First-principles data

ordered HfTe1.5S1.5, ultrathin sheet, +1% biaxial strain in its plane
functional: r2SCAN meta-GGA
remark: doubtful
EA: 4.54 eV

TeI, ultrathin sheet, -1.5% biaxial strain in its plane
functional: WC
EA: 4.58 eV

InS, ultrathin sheet, +1.5% uniaxial strain in its plane, at right angles to a shortest lattice vector
functional: DFT (PBEsol)
EA: 4.82 eV

SnO2, ultrathin sheet, +2% uniaxial strain in its plane, at right angles to a shortest lattice vector
functional: vdW-DF2
EA: 6.83 eV

ordered In0.5Ga0.5Se, ultrathin sheet
functional: HSE06 hybrid DFT
remark: doubtful
EA: 3.97 eV

ordered HfS1.5Se0.5, ultrathin sheet
functional: r2SCAN meta-GGA
EA: 5.02 eV

WTe2, ultrathin sheet, -1.6% uniaxial strain in its plane, at right angles to a shortest lattice vector
functional: DFT (PBE)
EA: 3.62 eV

InGaSSe, ultrathin sheet, -1.5% biaxial strain in its plane
functional: DFT (PBEsol)
remark: doubtful
EA: 4.08 eV

PbO, sheet, on the lattice of SnO
functional: r2SCAN meta-GGA
EA: 2.20 eV

In2TeSe, sheet
functional: DFT (PBEsol)
remark: doubtful
EA: 4.18 eV

W2Mo2S7Se, ultrathin sheet, +0.5% biaxial strain in its plane
functional: HSE06 hybrid DFT
remark: doubtful
EA: 3.93 eV

ZrSe3, ultrathin sheet, -0.8% biaxial strain in its plane
functional: r2SCAN meta-GGA
EA: 5.06 eV

ordered In0.5Ga0.5Te, ultrathin sheet
functional: HSEsol
remark: doubtful
EA: 4.06 eV

ordered InSe0.5S0.5, ultrathin sheet
functional: HSE06@PBE
remark: doubtful
EA: 4.25 eV

ordered W0.5Mo0.5S2, ultrathin sheet, +1% biaxial strain in its plane
functional: r2SCAN meta-GGA
EA: 4.35 eV

In3GaS4, sheet, -1% biaxial strain in its plane
functional: HSE03
remark: doubtful
EA: 4.09 eV